Calculated properties

the aqueous cleavage of the Si-O bond of Si(CH3)2-O in the ring Si(CH3)2O(SiH2O) (a cluster model of a low-k organosilicate) by OH⁻, 3 further explicit waters, etchant at 1 mol/L, direct path with no adduct by r2SCAN-D4/SMD//B3LYP-D4 (remark: this method missed its lab check; the change with temperature is unreliable) -> log₁₀(k_TST/s⁻¹) per bond (80 °C, [etchant] = 1 M) 6.1
luzonite Ga3AlAs4 (P-43m, No. 215), point defect Ca_Al, alloy with ordered site occupancies by r2SCAN meta-GGA -> Bader charge of the Ca atom in charge state -1 1.40 e
4.9 nm⁻² single-silanol α-cristobalite SiO2(101) modified by 4.9 nm⁻² HCl, recoil ejection of HCl from the surface, single trajectory, 0.6858 eV kick to the whole HCl along the outward normal, not covalently bound, H 0.34 Å below the topmost atom, 1.63 nm² surface cell at 0 K by r2SCAN molecular dynamics -> vertical displacement of HCl at 28.3 fs 0.53 angstrom, vertical displacement of HCl at 56.8 fs 1.01 angstrom, vertical displacement of HCl at 89.8 fs 1.5 angstrom, vertical displacement of HCl at 128.8 fs 2.02 angstrom, vertical displacement of HCl at 170.8 fs 2.5 angstrom, vertical displacement of HCl at 220.3 fs 3 angstrom
cubic Y2O3 (Ia-3), Cl on O's site, charge 0, spin 1/2, about C1 symmetry, nucleus: Y with 6 O at 2.23 to 2.37 Å, 3.54 Å from the atom with the most spin by PBEsol on HSE06 geometries (remark: hardly checked against measurements for such a metal; the orbital term is left out, and may be large; the isotropic part lacks core polarization) -> ⁸⁹Y Fermi contact coupling a_iso -26.2 MHz, axial component b of the ⁸⁹Y hyperfine tensor (where A∥ = a + 2b) -2.95 MHz
the reaction Co(iPr-dad)2* → Co(CH3CH(CH3)NCHCNCH(CH3)CH3)(iPr-dad)* + H* on Co/Si-terminated CoSi(100) precovered with 3.8 I per nm², 1.56 nm² cell, iPr-dad: 1,4-diisopropyl-1,4-diazabutadiene by optB88-vdW//rev-vdW-DF2 (remark: the same calculation in rev-vdW-DF2 missed its lab check on clean surfaces' barriers; the search may have missed a lower arrangement of the layer; it binds differently on the clean surface) -> E_TS(covered) − E_TS(clean), both relative to the gas phase -0.31 eV
Cu (Fm-3m), cleavage through a sheet of Ru on Cu sites in the (111) plane, 18.09 Ru per nm² or 1 per primitive cell of the plane, neutral cell, cut between atomic planes 2.06 Å apart, with Ru on the relaxed surface after cleaving by r2SCAN meta-GGA -> partial charge on ruthenium from Bader analysis -0.06 e, minimum Ru-Ru distance 2.527 angstrom, height of ruthenium relative to the outermost substrate atom 2.19 angstrom, atomic magnetic moment of ruthenium 0.59 μ_B
C on Si's site with added F near the interface of SiO2 on the polar faces of 4H-SiC, 5.8 Å into the 4H-SiC from interface 1, the Si face, (0001), of 4H-SiC against SiO2 by HSE06 hybrid DFT (remark: one site in one model; not checked against measurements) -> passivation energy (negative if exothermic) relative to molecular F2, for E_F at the 4H-SiC mid-gap 1.09 eV, HF-based passivation reaction energy with 1/2 H2 by-product (negative if exothermic), Fermi energy at mid-gap of 4H-SiC 4.00 eV
Mo (Im-3m), cleavage through a sheet of Hf on Mo sites in the (100) plane, 2.52 Hf per nm² or 1 per 4 primitive cells of the plane, neutral cell, cut between atomic planes 1.58 Å apart by r2SCAN+rVV10 on r2SCAN geometries (remark: the same calculation in r2SCAN missed its lab check; r2SCAN probably overstates the clean faces' magnetism) -> relaxed ΔW_sep per Hf atom (bulk-to-surface E_seg, negative if embrittling) -0.67 eV, relative change in relaxed cleavage energy compared with the pristine crystal -3.6 %